DFT results

compound  space group  case  functional  result  measured
diamond-cubic Ge  Fd3̄m, No. 227  -  PET-OMAD-S (machine-learned potential)  arithmetic mean of the Voigt and Reuss shear moduli 39.44 GPa; VRH Young's modulus 97.98 GPa; elastic stiffness c11 101.7 GPa; elastic stiffness c12 44.12 GPa; elastic stiffness c44 48.73 GPa; isotropic Poisson ratio (VRH) 0.242  shear modulus = 53 GPa, Young's modulus = 129 GPa, C11 = 131.5 GPa (298 K), C12 = 48.3 GPa (single crystal, 298 K), C44 = 67 GPa (cubic, single crystal, 298 K, adiabatic), Poisson's ratio = 0.28
Al₇Cu  R3̄m, No. 166  neutral vacancy on the Al sublattice (site 3 of 4), 32-atom cell, Al-rich  DFT-PBE  E_f 0.75 eV  -